Relaxed structures from a DFT study of the Si vacancy on Si-terminated C11b MoSi2(112)

They can include metastable forms and reference structures, such as a clean host or a free molecule. Learned potentials proposed many of the starting structures, and made any amorphous part.

A slab (Mo20Si49), relaxed in r2SCAN with the first 30 atoms held:
69
Lattice="4.5174 -9.056 0 9.0347 4.528 0 0 0 24" pbc="T T F"
Si 7.899 -6.792 6.5
Si 3.382 -2.264 6.5
Si 7.899 -2.264 6.5
Si 12.417 -2.264 6.5
Si 7.899 2.264 6.5
Si 6.745 -4.528 7.168
Si 11.262 -4.528 7.168
Si 2.228 0 7.168
Si 6.745 0 7.168
Si 11.262 0 7.168
Mo 5.631 -6.792 7.814
Mo 5.631 -2.264 7.814
Mo 10.148 -2.264 7.814
Mo 5.631 2.264 7.814
Mo 10.148 2.264 7.814
Si 4.516 -4.528 8.459
Si 9.034 -4.528 8.459
Si -0.001 0 8.459
Si 4.516 0 8.459
Si 9.034 0 8.459
Si 7.88 -6.792 9.128
Si 3.362 -2.264 9.128
Si 7.88 -2.264 9.128
Si 12.397 -2.264 9.128
Si 7.88 2.264 9.128
Mo 6.765 -4.528 9.773
Mo 11.283 -4.528 9.773
Mo 2.248 0 9.773
Mo 6.765 0 9.773
Mo 11.283 0 9.773
Si 5.644 -6.796 10.434
Si 1.127 -2.26 10.432
Si 5.631 -2.257 10.431
Si 10.146 -2.27 10.42
Si 5.629 2.255 10.425
Si 4.493 -4.523 11.091
Si 9.014 -4.534 11.093
Si 13.538 -4.53 11.088
Si 4.475 0.001 11.098
Si 9.004 0.002 11.085
Mo 7.894 -6.78 11.733
Mo 3.372 -2.271 11.735
Mo 7.889 -2.266 11.723
Mo 12.402 -2.261 11.723
Mo 7.89 2.259 11.723
Si 6.73 -4.486 12.302
Si 11.265 -4.547 12.317
Si 6.716 -0.018 12.305
Si 11.248 -0.037 12.292
Si 2.237 0.006 12.467
Si 5.644 -6.828 13.186
Si 10.149 -2.254 13.22
Si 1.118 -2.219 13.183
Si 5.635 2.283 13.206
Si 5.648 -2.274 13.25
Mo 4.453 -4.519 13.628
Mo 8.98 -4.532 13.628
Mo 13.459 -4.523 13.593
Mo 4.504 0.005 13.63
Mo 8.976 -0.011 13.623
Si 3.409 -6.735 14.303
Si 7.891 -2.277 14.301
Si 7.904 2.301 14.288
Si 7.922 -6.912 14.357
Si 3.414 -2.13 14.358
Si 6.655 -4.902 14.687
Si 11.182 -4.259 14.739
Si 2.141 -4.126 14.664
Si 6.696 0.109 14.735

A slab (Mo20Si49), relaxed in r2SCAN with the first 30 atoms held:
69
Lattice="4.5174 -9.056 0 9.0347 4.528 0 0 0 24" pbc="T T F"
Si 7.899 -6.792 6.5
Si 3.382 -2.264 6.5
Si 7.899 -2.264 6.5
Si 12.417 -2.264 6.5
Si 7.899 2.264 6.5
Si 6.745 -4.528 7.168
Si 11.262 -4.528 7.168
Si 2.228 0 7.168
Si 6.745 0 7.168
Si 11.262 0 7.168
Mo 5.631 -6.792 7.814
Mo 5.631 -2.264 7.814
Mo 10.148 -2.264 7.814
Mo 5.631 2.264 7.814
Mo 10.148 2.264 7.814
Si 4.516 -4.528 8.459
Si 9.034 -4.528 8.459
Si -0.001 0 8.459
Si 4.516 0 8.459
Si 9.034 0 8.459
Si 7.88 -6.792 9.128
Si 3.362 -2.264 9.128
Si 7.88 -2.264 9.128
Si 12.397 -2.264 9.128
Si 7.88 2.264 9.128
Mo 6.765 -4.528 9.773
Mo 11.283 -4.528 9.773
Mo 2.248 0 9.773
Mo 6.765 0 9.773
Mo 11.283 0 9.773
Si 5.625 -6.79 10.409
Si 5.643 -2.26 10.423
Si 10.158 -2.263 10.419
Si 5.635 2.264 10.39
Si 10.148 2.267 10.428
Si 4.492 -4.524 11.092
Si 9.024 -4.521 11.087
Si 13.529 -4.525 11.093
Si 4.501 -0.008 11.096
Si 9.012 -0.008 11.092
Mo 7.892 -6.795 11.724
Mo 3.365 -2.261 11.742
Mo 7.893 -2.282 11.72
Mo 12.41 -2.249 11.728
Mo 7.894 2.262 11.709
Si 11.29 -4.57 12.34
Si 6.744 -4.52 12.307
Si 2.224 0.014 12.308
Si 6.771 0.048 12.349
Si 11.256 0.018 12.317
Si 5.594 2.25 13.041
Si 5.639 -6.813 13.192
Si 5.666 -2.271 13.226
Si 10.176 -2.259 13.202
Si 10.07 2.251 13.179
Mo 4.471 -4.528 13.643
Mo 9.003 -4.536 13.628
Mo 13.499 -4.462 13.644
Mo 8.982 -0.07 13.641
Mo 4.468 -0.004 13.643
Si 3.382 -6.78 14.307
Si 7.935 -6.844 14.296
Si 3.369 -2.323 14.29
Si 7.911 -2.342 14.302
Si 6.695 -4.781 14.736
Si 2.145 -0.244 14.732
Si 11.239 -4.48 14.75
Si 6.705 -0.222 14.757
Si 11.18 -0.143 14.753

A slab (Mo20Si49), relaxed in r2SCAN with the first 30 atoms held:
69
Lattice="4.5174 -9.056 0 9.0347 4.528 0 0 0 24" pbc="T T F"
Si 7.899 -6.792 6.5
Si 3.382 -2.264 6.5
Si 7.899 -2.264 6.5
Si 12.417 -2.264 6.5
Si 7.899 2.264 6.5
Si 6.745 -4.528 7.168
Si 11.262 -4.528 7.168
Si 2.228 0 7.168
Si 6.745 0 7.168
Si 11.262 0 7.168
Mo 5.631 -6.792 7.814
Mo 5.631 -2.264 7.814
Mo 10.148 -2.264 7.814
Mo 5.631 2.264 7.814
Mo 10.148 2.264 7.814
Si 4.516 -4.528 8.459
Si 9.034 -4.528 8.459
Si -0.001 0 8.459
Si 4.516 0 8.459
Si 9.034 0 8.459
Si 7.88 -6.792 9.128
Si 3.362 -2.264 9.128
Si 7.88 -2.264 9.128
Si 12.397 -2.264 9.128
Si 7.88 2.264 9.128
Mo 6.765 -4.528 9.773
Mo 11.283 -4.528 9.773
Mo 2.248 0 9.773
Mo 6.765 0 9.773
Mo 11.283 0 9.773
Si 5.642 -6.779 10.433
Si 10.155 -2.273 10.433
Si 5.618 2.263 10.409
Si 10.164 2.261 10.39
Si 5.629 -2.264 10.451
Si 4.494 -4.523 11.099
Si 9.014 -4.519 11.096
Si 13.531 -4.524 11.078
Si 4.498 -0.009 11.1
Si 9.006 -0.012 11.086
Mo 7.899 -6.777 11.72
Mo 7.882 -2.266 11.729
Mo 12.412 -2.278 11.714
Mo 7.872 2.265 11.696
Mo 3.351 -2.264 11.816
Si 6.733 -4.501 12.322
Si 11.266 -4.543 12.313
Si 11.266 -0.111 12.334
Si 6.75 -0.013 12.325
Si 2.232 0.113 12.327
Si 10.004 2.263 12.952
Si 5.651 2.283 13.218
Si 5.683 -6.834 13.291
Si 5.581 -2.271 13.296
Si 10.189 -2.24 13.275
Mo 4.502 -4.589 13.614
Mo 8.992 -4.528 13.625
Mo 9 0.026 13.609
Mo 4.512 0.058 13.614
Mo 9.003 4.499 13.6
Si 7.956 -6.851 14.347
Si 3.443 -6.759 14.34
Si 7.921 -2.263 14.278
Si 7.876 2.291 14.299
Si 2.402 -3.498 14.462
Si 2.378 -0.986 14.467
Si 6.68 -4.792 14.728
Si 11.231 -4.323 14.726
Si 6.707 0.032 14.741

A slab (Mo20Si49), relaxed in r2SCAN with the first 30 atoms held:
69
Lattice="4.5174 -9.056 0 9.0347 4.528 0 0 0 24" pbc="T T F"
Si 7.899 -6.792 6.5
Si 3.382 -2.264 6.5
Si 7.899 -2.264 6.5
Si 12.417 -2.264 6.5
Si 7.899 2.264 6.5
Si 6.745 -4.528 7.168
Si 11.262 -4.528 7.168
Si 2.228 0 7.168
Si 6.745 0 7.168
Si 11.262 0 7.168
Mo 5.631 -6.792 7.814
Mo 5.631 -2.264 7.814
Mo 10.148 -2.264 7.814
Mo 5.631 2.264 7.814
Mo 10.148 2.264 7.814
Si 4.516 -4.528 8.459
Si 9.034 -4.528 8.459
Si -0.001 0 8.459
Si 4.516 0 8.459
Si 9.034 0 8.459
Si 7.88 -6.792 9.128
Si 3.362 -2.264 9.128
Si 7.88 -2.264 9.128
Si 12.397 -2.264 9.128
Si 7.88 2.264 9.128
Mo 6.765 -4.528 9.773
Mo 11.283 -4.528 9.773
Mo 2.248 0 9.773
Mo 6.765 0 9.773
Mo 11.283 0 9.773
Si 5.62 -6.784 10.412
Si 5.621 -2.26 10.407
Si 10.158 -2.267 10.416
Si 5.626 2.262 10.408
Si 1.132 -2.267 10.461
Si 4.497 -4.516 11.108
Si 9.023 -4.519 11.085
Si 4.5 -0.019 11.107
Si 8.996 0.018 11.101
Si 8.997 4.503 11.1
Mo 3.376 -6.769 11.721
Mo 7.887 -6.797 11.733
Mo 7.89 -2.285 11.699
Mo 7.837 2.262 11.699
Mo 3.404 -2.259 11.829
Si 11.271 -4.556 12.334
Si 6.748 -4.53 12.31
Si 11.223 -0.091 12.264
Si 6.757 0.042 12.345
Si 2.185 0.098 12.259
Si 5.734 -2.276 13.025
Si 5.591 2.265 13.037
Si 5.673 -6.815 13.241
Si 10.205 -2.248 13.279
Mo 8.994 -4.547 13.624
Mo 13.473 -4.439 13.616
Mo 8.952 -0.091 13.621
Mo 4.499 -4.496 13.665
Mo 4.495 -0.012 13.669
Si 8.668 2.263 14.051
Si 3.439 -6.684 14.348
Si 2.047 -3.488 14.274
Si 7.925 -2.36 14.301
Si 2.047 -1.06 14.252
Si 8.007 -6.884 14.361
Si 6.698 -4.911 14.723
Si 11.201 -4.179 14.728
Si 4.059 -2.263 14.707
Si 6.704 -0.343 14.752

A slab (Mo20Si49), relaxed in r2SCAN with the first 30 atoms held:
69
Lattice="4.5174 -9.056 0 9.0347 4.528 0 0 0 24" pbc="T T F"
Si 7.899 -6.792 6.5
Si 3.382 -2.264 6.5
Si 7.899 -2.264 6.5
Si 12.417 -2.264 6.5
Si 7.899 2.264 6.5
Si 6.745 -4.528 7.168
Si 11.262 -4.528 7.168
Si 2.228 0 7.168
Si 6.745 0 7.168
Si 11.262 0 7.168
Mo 5.631 -6.792 7.814
Mo 5.631 -2.264 7.814
Mo 10.148 -2.264 7.814
Mo 5.631 2.264 7.814
Mo 10.148 2.264 7.814
Si 4.516 -4.528 8.459
Si 9.034 -4.528 8.459
Si -0.001 0 8.459
Si 4.516 0 8.459
Si 9.034 0 8.459
Si 7.88 -6.792 9.128
Si 3.362 -2.264 9.128
Si 7.88 -2.264 9.128
Si 12.397 -2.264 9.128
Si 7.88 2.264 9.128
Mo 6.765 -4.528 9.773
Mo 11.283 -4.528 9.773
Mo 2.248 0 9.773
Mo 6.765 0 9.773
Mo 11.283 0 9.773
Si 5.639 -6.783 10.427
Si 5.628 -2.259 10.372
Si 10.162 -2.264 10.432
Si 5.619 2.26 10.412
Si 10.145 2.255 10.377
Si 4.493 -4.525 11.098
Si 9.015 -4.517 11.095
Si 13.533 -4.528 11.08
Si 4.514 -0.014 11.11
Si 8.996 -0.011 11.095
Mo 7.891 -6.776 11.727
Mo 7.884 -2.275 11.705
Mo 12.424 -2.27 11.72
Mo 7.863 2.271 11.702
Mo 3.34 -2.274 11.774
Si 6.743 -4.538 12.319
Si 11.258 -4.481 12.308
Si 11.255 -0.123 12.341
Si 2.251 0.099 12.335
Si 6.788 0.008 12.506
Si 5.613 -2.254 12.909
Si 9.991 2.282 12.919
Si 5.645 2.232 13.218
Si 5.661 -6.817 13.293
Si 10.171 -2.261 13.309
Mo 8.984 -4.511 13.636
Mo 4.479 -0.022 13.634
Mo 9.048 0.007 13.614
Mo 8.996 4.5 13.596
Mo 4.533 -4.526 13.659
Si 7.949 -6.859 14.311
Si 3.423 -6.778 14.316
Si 7.826 -2.148 14.307
Si 7.902 2.139 14.348
Si 2.382 -3.447 14.433
Si 2.289 -0.942 14.499
Si 11.232 -4.791 14.691
Si 6.763 -4.464 14.759
Si 5.401 -2.287 15.206

A slab (Mo20Si49), relaxed in r2SCAN with the first 30 atoms held:
69
Lattice="4.5174 -9.056 0 9.0347 4.528 0 0 0 24" pbc="T T F"
Si 7.899 -6.792 6.5
Si 3.382 -2.264 6.5
Si 7.899 -2.264 6.5
Si 12.417 -2.264 6.5
Si 7.899 2.264 6.5
Si 6.745 -4.528 7.168
Si 11.262 -4.528 7.168
Si 2.228 0 7.168
Si 6.745 0 7.168
Si 11.262 0 7.168
Mo 5.631 -6.792 7.814
Mo 5.631 -2.264 7.814
Mo 10.148 -2.264 7.814
Mo 5.631 2.264 7.814
Mo 10.148 2.264 7.814
Si 4.516 -4.528 8.459
Si 9.034 -4.528 8.459
Si -0.001 0 8.459
Si 4.516 0 8.459
Si 9.034 0 8.459
Si 7.88 -6.792 9.128
Si 3.362 -2.264 9.128
Si 7.88 -2.264 9.128
Si 12.397 -2.264 9.128
Si 7.88 2.264 9.128
Mo 6.765 -4.528 9.773
Mo 11.283 -4.528 9.773
Mo 2.248 0 9.773
Mo 6.765 0 9.773
Mo 11.283 0 9.773
Si 1.124 -2.251 10.433
Si 5.618 -2.265 10.408
Si 10.164 -2.267 10.39
Si 5.638 2.255 10.433
Si 5.629 -6.792 10.451
Si 4.498 -4.537 11.1
Si 9.006 -4.54 11.086
Si 13.529 -4.523 11.099
Si 4.497 0.009 11.096
Si 9.014 0.004 11.078
Mo 7.883 -6.794 11.729
Mo 7.872 -2.264 11.696
Mo 3.382 -2.25 11.72
Mo 7.894 2.25 11.714
Mo 12.386 -2.264 11.817
Si 11.266 -4.64 12.335
Si 6.75 -4.542 12.325
Si 2.232 -4.415 12.327
Si 2.216 0.027 12.322
Si 6.749 -0.015 12.313
Si 10.004 -2.265 12.952
Si 5.651 -2.245 13.218
Si 5.581 -6.799 13.296
Si 1.166 -2.306 13.291
Si 5.671 2.288 13.274
Mo 4.512 -4.47 13.614
Mo 9 -4.503 13.609
Mo 4.474 0 13.625
Mo 9.003 -0.029 13.6
Mo 9.02 4.467 13.614
Si 7.921 -6.791 14.278
Si 3.439 -2.323 14.347
Si 7.877 -2.237 14.299
Si 7.961 2.296 14.34
Si 11.437 -3.498 14.462
Si 11.413 -0.986 14.467
Si 6.707 -4.495 14.741
Si 2.163 -0.264 14.728
Si 6.714 0.205 14.726

A slab (Mo36Si90), relaxed in r2SCAN with the first 54 atoms held:
126
Lattice="13.5521 4.528 0 0 13.584 0 0 0 24" pbc="T T F"
Si 3.382 2.264 6.5
Si 3.382 6.792 6.5
Si 7.899 6.792 6.5
Si 12.416 6.792 6.5
Si 3.382 11.32 6.5
Si 7.899 11.32 6.5
Si 12.416 11.32 6.5
Si 7.899 15.848 6.5
Si 12.416 15.848 6.5
Si 2.228 4.528 7.168
Si 6.745 4.528 7.168
Si 11.262 4.528 7.168
Si 2.228 9.056 7.168
Si 6.745 9.056 7.168
Si 11.262 9.056 7.168
Si 2.228 13.584 7.168
Si 6.745 13.584 7.168
Si 11.262 13.584 7.168
Mo 1.113 2.264 7.814
Mo 5.631 2.264 7.814
Mo 1.113 6.792 7.814
Mo 5.631 6.792 7.814
Mo 10.148 6.792 7.814
Mo 1.113 11.32 7.814
Mo 5.631 11.32 7.814
Mo 10.148 11.32 7.814
Mo 10.148 15.848 7.814
Si -0.001 0 8.459
Si -0.001 4.528 8.459
Si 4.516 4.528 8.459
Si 9.034 4.528 8.459
Si -0.001 9.056 8.459
Si 4.516 9.056 8.459
Si 9.034 9.056 8.459
Si 4.516 13.584 8.459
Si 9.034 13.584 8.459
Si 3.362 2.264 9.128
Si 3.362 6.792 9.128
Si 7.88 6.792 9.128
Si 12.397 6.792 9.128
Si 3.362 11.32 9.128
Si 7.88 11.32 9.128
Si 12.397 11.32 9.128
Si 7.88 15.848 9.128
Si 12.397 15.848 9.128
Mo 2.248 4.528 9.773
Mo 6.765 4.528 9.773
Mo 11.283 4.528 9.773
Mo 2.248 9.056 9.773
Mo 6.765 9.056 9.773
Mo 11.283 9.056 9.773
Mo 2.248 13.584 9.773
Mo 6.765 13.584 9.773
Mo 11.283 13.584 9.773
Si 1.118 2.26 10.415
Si 5.635 2.26 10.415
Si 1.118 6.788 10.415
Si 5.635 6.788 10.415
Si 10.152 6.788 10.415
Si 1.118 11.316 10.415
Si 5.635 11.316 10.415
Si 10.152 11.316 10.415
Si 10.152 15.844 10.415
Si 4.493 4.527 11.091
Si 9.01 4.527 11.091
Si 13.527 4.527 11.091
Si 4.493 9.055 11.091
Si 9.01 9.055 11.091
Si 13.527 9.055 11.091
Si 4.493 13.583 11.091
Si 9.01 13.583 11.091
Si 13.527 13.583 11.091
Mo 3.374 2.265 11.736
Mo 3.374 6.793 11.736
Mo 7.891 6.793 11.736
Mo 12.409 6.793 11.736
Mo 3.374 11.321 11.736
Mo 7.891 11.321 11.736
Mo 12.409 11.321 11.736
Mo 7.891 15.849 11.736
Mo 12.409 15.849 11.736
Si 2.223 4.516 12.316
Si 6.741 4.516 12.316
Si 11.258 4.516 12.316
Si 2.223 9.044 12.316
Si 6.741 9.044 12.316
Si 11.258 9.044 12.316
Si 2.223 13.572 12.316
Si 6.741 13.572 12.316
Si 11.258 13.572 12.316
Si 1.126 2.286 13.192
Si 5.643 2.286 13.192
Si 1.126 6.814 13.192
Si 5.643 6.814 13.192
Si 10.161 6.814 13.192
Si 1.126 11.342 13.192
Si 5.643 11.342 13.192
Si 10.161 11.342 13.192
Si 10.161 15.87 13.192
Mo 4.462 4.531 13.642
Mo 8.979 4.531 13.642
Mo 13.497 4.531 13.642
Mo 4.462 9.059 13.642
Mo 8.979 9.059 13.642
Mo 13.497 9.059 13.642
Mo 4.462 13.587 13.642
Mo 8.979 13.587 13.642
Mo 13.497 13.587 13.642
Si 3.397 2.334 14.316
Si 3.397 6.862 14.316
Si 7.914 6.862 14.316
Si 12.431 6.862 14.316
Si 3.397 11.39 14.316
Si 7.914 11.39 14.316
Si 12.431 11.39 14.316
Si 7.914 15.918 14.316
Si 12.431 15.918 14.316
Si 2.141 4.841 14.75
Si 6.659 4.841 14.75
Si 11.176 4.841 14.75
Si 2.141 9.369 14.75
Si 6.659 9.369 14.75
Si 11.176 9.369 14.75
Si 2.141 13.897 14.75
Si 6.659 13.897 14.75
Si 11.176 13.897 14.75

A slab (Mo36Si89), relaxed in r2SCAN with the first 54 atoms held:
125
Lattice="13.5521 4.528 0 0 13.584 0 0 0 24" pbc="T T F"
Si 3.382 2.264 6.5
Si 3.382 6.792 6.5
Si 7.899 6.792 6.5
Si 12.416 6.792 6.5
Si 3.382 11.32 6.5
Si 7.899 11.32 6.5
Si 12.416 11.32 6.5
Si 7.899 15.848 6.5
Si 12.416 15.848 6.5
Si 2.228 4.528 7.168
Si 6.745 4.528 7.168
Si 11.262 4.528 7.168
Si 2.228 9.056 7.168
Si 6.745 9.056 7.168
Si 11.262 9.056 7.168
Si 2.228 13.584 7.168
Si 6.745 13.584 7.168
Si 11.262 13.584 7.168
Mo 1.113 2.264 7.814
Mo 5.631 2.264 7.814
Mo 1.113 6.792 7.814
Mo 5.631 6.792 7.814
Mo 10.148 6.792 7.814
Mo 1.113 11.32 7.814
Mo 5.631 11.32 7.814
Mo 10.148 11.32 7.814
Mo 10.148 15.848 7.814
Si -0.001 0 8.459
Si -0.001 4.528 8.459
Si 4.516 4.528 8.459
Si 9.034 4.528 8.459
Si -0.001 9.056 8.459
Si 4.516 9.056 8.459
Si 9.034 9.056 8.459
Si 4.516 13.584 8.459
Si 9.034 13.584 8.459
Si 3.362 2.264 9.128
Si 3.362 6.792 9.128
Si 7.88 6.792 9.128
Si 12.397 6.792 9.128
Si 3.362 11.32 9.128
Si 7.88 11.32 9.128
Si 12.397 11.32 9.128
Si 7.88 15.848 9.128
Si 12.397 15.848 9.128
Mo 2.248 4.528 9.773
Mo 6.765 4.528 9.773
Mo 11.283 4.528 9.773
Mo 2.248 9.056 9.773
Mo 6.765 9.056 9.773
Mo 11.283 9.056 9.773
Mo 2.248 13.584 9.773
Mo 6.765 13.584 9.773
Mo 11.283 13.584 9.773
Si 1.128 2.26 10.431
Si 5.632 2.254 10.422
Si 1.117 6.792 10.425
Si 5.632 6.788 10.419
Si 10.148 6.787 10.418
Si 1.127 11.325 10.43
Si 5.632 11.321 10.422
Si 10.153 11.313 10.421
Si 10.148 15.842 10.415
Si 4.495 4.52 11.09
Si 9.012 4.527 11.094
Si 13.54 4.529 11.091
Si 4.494 9.064 11.09
Si 9.007 9.053 11.092
Si 13.528 9.058 11.092
Si 4.477 13.584 11.097
Si 9.003 13.58 11.089
Si 13.528 13.585 11.093
Mo 3.382 2.275 11.732
Mo 3.377 6.792 11.72
Mo 7.883 6.791 11.737
Mo 12.403 6.802 11.723
Mo 3.38 11.308 11.733
Mo 7.891 11.317 11.736
Mo 12.399 11.324 11.732
Mo 7.892 15.848 11.735
Mo 12.404 15.847 11.729
Si 6.733 4.506 12.312
Si 11.276 4.521 12.321
Si 2.215 4.578 12.302
Si 2.215 9.012 12.303
Si 6.733 9.036 12.313
Si 11.255 9.04 12.308
Si 6.723 13.564 12.313
Si 11.253 13.565 12.302
Si 2.244 13.591 12.474
Si 1.136 2.232 13.189
Si 5.63 2.292 13.189
Si 5.617 6.81 13.206
Si 10.162 6.811 13.19
Si 5.63 11.326 13.185
Si 10.155 11.341 13.188
Si 1.136 11.367 13.187
Si 10.153 15.876 13.176
Si 1.153 6.796 13.298
Mo 4.465 4.524 13.631
Mo 8.984 4.532 13.636
Mo 13.458 4.542 13.597
Mo 4.463 9.052 13.633
Mo 8.979 9.054 13.641
Mo 13.486 9.071 13.63
Mo 4.51 13.579 13.633
Mo 8.98 13.585 13.639
Mo 13.489 13.59 13.632
Si 3.373 6.791 14.32
Si 7.92 6.862 14.314
Si 12.447 6.857 14.303
Si 7.916 11.395 14.311
Si 12.441 11.392 14.307
Si 7.917 15.925 14.309
Si 12.453 15.928 14.302
Si 3.401 2.139 14.36
Si 3.404 11.447 14.357
Si 2.146 4.158 14.684
Si 6.652 4.85 14.734
Si 2.145 9.434 14.685
Si 6.65 9.375 14.734
Si 11.179 9.37 14.729
Si 6.67 13.906 14.74
Si 11.18 13.921 14.715
Si 11.18 4.846 14.752

A slab (Mo36Si89), relaxed in r2SCAN with the first 54 atoms held:
125
Lattice="13.5521 4.528 0 0 13.584 0 0 0 24" pbc="T T F"
Si 3.382 2.264 6.5
Si 3.382 6.792 6.5
Si 7.899 6.792 6.5
Si 12.416 6.792 6.5
Si 3.382 11.32 6.5
Si 7.899 11.32 6.5
Si 12.416 11.32 6.5
Si 7.899 15.848 6.5
Si 12.416 15.848 6.5
Si 2.228 4.528 7.168
Si 6.745 4.528 7.168
Si 11.262 4.528 7.168
Si 2.228 9.056 7.168
Si 6.745 9.056 7.168
Si 11.262 9.056 7.168
Si 2.228 13.584 7.168
Si 6.745 13.584 7.168
Si 11.262 13.584 7.168
Mo 1.113 2.264 7.814
Mo 5.631 2.264 7.814
Mo 1.113 6.792 7.814
Mo 5.631 6.792 7.814
Mo 10.148 6.792 7.814
Mo 1.113 11.32 7.814
Mo 5.631 11.32 7.814
Mo 10.148 11.32 7.814
Mo 10.148 15.848 7.814
Si -0.001 0 8.459
Si -0.001 4.528 8.459
Si 4.516 4.528 8.459
Si 9.034 4.528 8.459
Si -0.001 9.056 8.459
Si 4.516 9.056 8.459
Si 9.034 9.056 8.459
Si 4.516 13.584 8.459
Si 9.034 13.584 8.459
Si 3.362 2.264 9.128
Si 3.362 6.792 9.128
Si 7.88 6.792 9.128
Si 12.397 6.792 9.128
Si 3.362 11.32 9.128
Si 7.88 11.32 9.128
Si 12.397 11.32 9.128
Si 7.88 15.848 9.128
Si 12.397 15.848 9.128
Mo 2.248 4.528 9.773
Mo 6.765 4.528 9.773
Mo 11.283 4.528 9.773
Mo 2.248 9.056 9.773
Mo 6.765 9.056 9.773
Mo 11.283 9.056 9.773
Mo 2.248 13.584 9.773
Mo 6.765 13.584 9.773
Mo 11.283 13.584 9.773
Si 1.129 2.265 10.385
Si 5.627 2.261 10.444
Si 1.123 6.801 10.431
Si 5.636 6.783 10.423
Si 10.133 6.787 10.399
Si 1.122 11.308 10.43
Si 5.637 11.322 10.423
Si 10.156 11.316 10.425
Si 10.151 15.844 10.423
Si 4.492 4.521 11.099
Si 9.007 4.526 11.097
Si 4.503 9.057 11.08
Si 9.018 9.056 11.095
Si 13.528 9.071 11.086
Si 4.492 13.591 11.1
Si 9.005 13.583 11.097
Si 13.529 13.585 11.101
Si 13.525 18.098 11.085
Mo 3.383 6.81 11.713
Mo 7.893 6.793 11.734
Mo 12.386 6.795 11.696
Mo 3.381 11.302 11.719
Mo 7.895 11.32 11.735
Mo 12.403 11.326 11.725
Mo 7.883 15.846 11.742
Mo 12.399 15.847 11.732
Mo 3.349 2.263 11.818
Si 6.732 4.502 12.325
Si 11.271 4.529 12.318
Si 2.227 4.653 12.337
Si 2.214 9.044 12.304
Si 6.745 9.038 12.3
Si 11.279 9.045 12.324
Si 2.228 13.471 12.327
Si 6.734 13.582 12.316
Si 11.26 13.563 12.307
Si 0.974 2.27 12.941
Si 5.647 6.82 13.21
Si 10.16 6.803 13.196
Si 5.65 11.318 13.205
Si 10.165 11.333 13.19
Si 10.158 15.869 13.174
Si 5.57 2.279 13.298
Si 1.171 6.779 13.35
Si 1.161 11.342 13.318
Mo 8.992 4.529 13.641
Mo 4.505 4.6 13.619
Mo 13.507 4.564 13.611
Mo 13.511 9.033 13.612
Mo 4.481 9.056 13.614
Mo 8.999 9.059 13.634
Mo 4.502 13.509 13.625
Mo 13.494 13.591 13.639
Mo 8.985 13.586 13.653
Si 3.394 6.784 14.339
Si 12.394 6.846 14.297
Si 7.933 6.856 14.318
Si 3.4 11.348 14.342
Si 7.929 11.366 14.312
Si 12.45 11.361 14.304
Si 7.898 15.909 14.289
Si 12.457 15.934 14.31
Si 2.366 0.986 14.471
Si 2.403 3.502 14.459
Si 6.663 4.811 14.747
Si 2.193 9.148 14.719
Si 6.68 9.302 14.719
Si 6.655 13.762 14.741
Si 11.198 13.882 14.727
Si 11.219 4.721 14.751
Si 11.229 9.296 14.757
